With derived from a search for surface states (r2SCAN), we obtain for AlMg<sub>2</sub>CuSe<sub>4</sub> (Pmn2<sub>1</sub>) a share of the crystal's semilocal gap that the face keeps of 94 %.
With derived from a search for surface states (r2SCAN), we obtain for Ti<sub>2</sub>SrRaO<sub>6</sub> (P4/mmm) (remark: may differ on a face or cut of like energy) a share of the crystal's semilocal gap that the face keeps of 88 %.